{"compound": "(557) grain boundary (Σ = 99, symmetric tilt about [1-10]) in f.c.c. copper", "method": "DFT-r2SCAN", "remark": "not checked against measurements; a lower structure may exist; the work of separation may be too high; may not be converged; the cut leaves faces that lie above the crystal's plain ones; may depend on the cell's size", "work of separation [J/m2]": 3.03}
{"compound": "Rh-Rh contact between fcc (111) faces with interfacial N at 12.4 at/nm²", "system": "from the lower lead upward, close-packed rows aligned, the leads mutually twinned", "method": "DFT-PBEsol", "remark": "the same calculation in r2SCAN missed its lab check; an idealized interface", "W_sep (weakest cleavage plane) [J/m2]": 2.06}
{"compound": "the Σ33 (554)[1-10] symmetric tilt grain boundary in bcc Ta", "method": "DFT-r2SCAN", "remark": "not checked against measurements", "work of separation [J/m2]": 4.36}
{"compound": "fcc Al symmetric tilt GB (Σ = 25, GB plane (430), tilt axis [001])", "method": "DFT-PBEsol", "remark": "not checked against measurements", "work of separation [J/m2]": 1.97}
{"compound": "(211) TB in C11b MoSi2", "method": "RPBE", "remark": "not checked against measurements", "work of separation [J/m2]": 2.77}
{"compound": "Σ5 (310)[001] symmetric tilt grain boundary in rock-salt TiN", "method": "DFT-r2SCAN", "remark": "not checked against measurements", "work of separation [J/m2]": 2.00}
{"compound": "(31-41) twin boundary in A3 Ru", "method": "DFT-r2SCAN", "remark": "not checked against measurements", "work of separation [J/m2]": 4.94}
{"compound": "Σ9 (111)/(-1-15)[1-10] asymmetric tilt grain boundary in rock-salt ZrN", "method": "RPBE", "remark": "not checked against measurements", "work of separation [J/m2]": 2.11}
{"compound": "Σ59 (553)[1-10] symmetric tilt grain boundary in CsCl-type NiAl", "method": "DFT-PBEsol", "remark": "not checked against measurements", "work of separation [J/m2]": 3.38}
{"compound": "the Σ77 (645)[11-2] symmetric tilt grain boundary in diamond-cubic Si", "method": "DFT-HSE06", "remark": "not checked against measurements; may depend on the cell's size", "work of separation [J/m2]": 2.42}
{"compound": "the Σ17 (223)[1-10] symmetric tilt grain boundary in fluorite NiSi2", "method": "RPBE", "remark": "not checked against measurements; a lower structure may exist; may depend on the cell's size", "work of separation [J/m2]": 1.30}
{"compound": "Σ29 (520)[001] symmetric tilt grain boundary in CsCl-type RuAl", "method": "RPBE", "remark": "not checked against measurements; a lower structure may exist", "work of separation [J/m2]": 3.17}
{"compound": "L12 Al3Sc(111)/L12 Al3Sc(111) interface with 11.5 × 10¹⁴ N atoms/cm²", "system": "bottom-to-top order, close-packed directions parallel, both leads aligned", "method": "RPBE", "remark": "the same calculation in r2SCAN missed its lab check; an idealized interface; the parted faces rebuild", "W_sep (weakest cleavage plane) [J/m2]": 1.89}
{"compound": "Σ41 (338)[1-10] symmetric tilt grain boundary in bcc W", "method": "DFT-PBEsol", "remark": "not checked against measurements", "work of separation [J/m2]": 5.64}
{"compound": "Σ5 (001) twist grain boundary in CsCl-type RhAl", "method": "DFT-PBEsol", "remark": "not checked against measurements", "work of separation [J/m2]": 3.55}
{"compound": "the CsCl-type IrAl(110) / 7.9 C atoms per nm² / CsCl-type IrAl(110) junction", "system": "listed from the bottom up, close-packed rows parallel", "method": "RPBE", "remark": "the same calculation in r2SCAN missed its lab check; an idealized interface; the parted faces rebuild; a lower structure may exist", "W_sep (weakest cleavage plane) [J/m2]": 2.31}
{"compound": "(11-23) twin boundary in MoP with the WC structure", "method": "DFT-PBEsol", "remark": "not checked against measurements", "work of separation [J/m2]": 3.62}
{"compound": "(31-43) twin boundary in A3 Hf", "method": "DFT-PBEsol", "remark": "not checked against measurements; may depend on the cell's size; the boundary is a wide layer", "work of separation [J/m2]": 3.33}
{"compound": "Σ41 (338)[1-10] symmetric tilt grain boundary in bcc Mo", "method": "DFT-r2SCAN", "remark": "not checked against measurements", "work of separation [J/m2]": 4.68}
{"compound": "two Os2Al3-type Ru2Al3(110) electrodes joined by 3.2 O atoms per nm²", "system": "stack given from the bottom upwards, close-packed rows aligned", "method": "DFT-r2SCAN", "remark": "this method missed its lab check; an idealized interface", "W_sep (weakest cleavage plane) [J/m2]": 3.35}
{"compound": "[010](102) symmetric tilt grain boundary in C11b-type WSi2", "method": "RPBE", "remark": "not checked against measurements; a lower structure may exist", "work of separation [J/m2]": 2.56}
{"compound": "Σ5 (001) twist grain boundary in bcc Fe", "method": "RPBE", "remark": "not checked against measurements; the cut leaves faces that lie above the crystal's plain ones", "work of separation [J/m2]": 3.14}
{"compound": "D022 Al3Ti(112) / 7.3 F atoms per nm² / D022 Al3Ti(112) junction", "system": "from the lower lead upward, close-packed rows aligned, the leads mutually twinned", "method": "DFT-r2SCAN", "remark": "this method missed its lab check; an idealized interface; a lower structure may exist", "W_sep (weakest cleavage plane) [J/m2]": 1.38}
{"compound": "C54 TiSi2(001) / 15.4 O atoms per nm² / bcc Mo(110) junction", "system": "bottom → top, 4:11 surface cells, max. strain 2%, θ = 13° between close-packed rows of successive crystals, axes a < b < c", "method": "DFT-r2SCAN", "remark": "this method missed its lab check; an idealized interface; the parted faces rebuild; a lower structure may exist", "W_sep (weakest cleavage plane) [J/m2]": 0.82}